Simulation summary

B4C (Cm) by DFT (PBEsol) -> formation enthalpy -0.1 eV atom⁻¹ [experiment: B4C (R-3m): formation enthalpy = -71.13 kJ/mol (298 K)]
Hf2P3I3 (Pm) by DFT (r2SCAN) (remark: doubtful: it includes the strain energy of another functional's geometry) -> formation enthalpy -0.5 eV atom⁻¹
Ti2TaVGe4Si4 (C222) by DFT (PBEsol) -> formation enthalpy -0.5 eV atom⁻¹
Cs2Pt3Se4 (Fmmm) by DFT (r2SCAN) -> formation enthalpy -0.8 eV atom⁻¹